At the r2SCAN meta-GGA level, the (001) surface plane of YMnGe (space group Pnma) (terminated by a half layer of Mn over a half layer of Mn and Ge) shows a work function of 3.67 eV. According to r2SCAN meta-GGA, the (100) surface plane of Y₂Pd₂In (space group P4/mbm) (terminated by a half layer of In over Pd) has a work function of 3.90 eV. At the r2SCAN+rVV10 level, the (001) surface plane of Ba₄InP₄ (space group P4₂/nmc) (terminated by In over 2 Ba) shows a work function of 3.32 eV. According to r2SCAN meta-GGA, the (110) surface plane of A15 V₃Ga (terminated by a half layer of V over 2 Ga) has a work function of 4.15 eV. At the r2SCAN meta-GGA level, the (100) surface plane of SrMg₄Au (space group Pmma) (terminated by a half layer of Mg over SrMgAu) shows a work function of 3.18 eV. At the r2SCAN meta-GGA level, the (103) surface of Sr3Fe2O7 (space group I4/mmm) (ending in O over half a plane of Sr and FeO) shows a work function of 4.29 eV. At the r2SCAN meta-GGA level, the (101̄0) surface plane of TiGe₂ (space group P6₂22) (terminated by 2 Ge over Ge) shows a work function of 4.39 eV. At the r2SCAN meta-GGA level, the (100) surface plane of ZnMn₂S₄ (space group Fd3̄m) (terminated by Zn over Mn₂S₂) shows a work function of 5.80 eV. According to r2SCAN meta-GGA, the (100) surface plane of cubic Laves phase SrPd₂ (space group Fd3̄m) (terminated by Sr over 2 Pd) has a work function of 2.42 eV. At the r2SCAN meta-GGA level, the (111) surface plane of cubic perovskite CsYbF₃ (space group Pm3̄m) (terminated by Yb over CsF₃) shows a work function of 3.52 eV. At the r2SCAN meta-GGA level, the (010) surface plane of ZrSi₂ (space group Fddd) (terminated by Si over Zr) shows a work function of 3.84 eV. As measured, ZrSi2 (Cmcm) has a work function of 3.95 eV. According to r2SCAN meta-GGA, the (101) surface plane of SrNiGe (space group Pnma) (terminated by Sr over Ge) has a work function of 2.25 eV. At the r2SCAN meta-GGA level, the (010) surface plane of Hf₂Ni₃Rh₃ (space group Pmmm) (terminated by Ni₃Rh over Hf₂Rh₂) shows a work function of 4.39 eV. At the r2SCAN meta-GGA level, the (111) surface plane of L21 ScPd₂Ga (terminated by a half layer of Pd over Ga) shows a work function of 4.47 eV. At the r2SCAN meta-GGA level, the (101) surface plane of CaPtCuSi₂ (space group I4̄m2) (terminated by a half layer of Ca over Pt) shows a work function of 2.99 eV. According to r2SCAN meta-GGA, the (201) surface plane of AgCu₃F₆ (space group C2/m) (terminated by 3 F over AgCu₃) has a work function of 4.64 eV. At the r2SCAN meta-GGA level, the (110) surface of Cr3GaC (space group Pm-3m) (ending in 2 Cr over CrGaC) shows a work function of 3.96 eV. According to r2SCAN meta-GGA, the (101) surface plane of V₃Cr₂Ga (space group P4/mmm) (terminated by 0.5 Cr (out of VCr) over VCr₀.₅ (out of VCr) and VGa) has a work function of 3.76 eV. According to r2SCAN meta-GGA, the (0001) surface plane of α-YAl₃ (terminated by YAl₃ over YAl₃) has a work function of 4.02 eV. According to r2SCAN meta-GGA, the (100) surface plane of Sr₃MgRh₃ (space group Cmcm) (terminated by Sr₃MgRh₃ over Sr₃MgRh₃) has a work function of 3.08 eV. According to r2SCAN meta-GGA, the (100) surface plane of Sr₂CoZnN (space group P4/mmm) (terminated by SrCoN over SrZn) has a work function of 2.55 eV. At the r2SCAN+rVV10 level, the (010) surface plane of La₄Se₃S (space group Cmmm) (terminated by La₂SeS over La) shows a work function of 2.15 eV. According to r2SCAN meta-GGA, the (0001) surface of YRu3B2 (space group P6/mmm) (ending in YB2 over 3 Ru) has a work function of 2.01 eV. At the r2SCAN meta-GGA level, the (011̄2) surface plane of SrCa₂Ag₂Al₇ (space group R3̄m) (terminated by AgAl₂ over Ca) shows a work function of 3.60 eV.